DFT results

Formula  Space group  Method  Remark  Hole mass (harmonic mean over directions) [m_e]
Ga3In2As4Sb  Cm  r²SCAN  -  0.056
Mg3CdS3Se  Pmm2  r2SCAN+D3(BJ)  -  0.640
Au2Cs2Se3S  Amm2  optB88-vdW  -  1.033
FeAlB2O6  R-3  r2SCAN-L  not the ground state; doubtful  2.672